DFT results

At the r2SCAN+SOC level, the (11-20) surface of RuIrPd in P3m1, no. 156 (6.8 Å thick film) (remark: doubtful: it includes the strain energy of another functional's geometry) shows a specific surface energy of 2.7 J m⁻².